DFT results

| crystal | space group | method | bulk modulus [GPa] |
|---|---|---|---|
| C2H8I2N4S2 | C2/c | r2SCAN+rVV10 | 15 |
| In2ZrS3 | P21/m | r2SCAN+rVV10 | 26 |
| Y4N3 | R-3m | r2SCAN+rVV10 | 117 |
| YbZnSn | P63mc | DFT (r2SCAN) | 59 |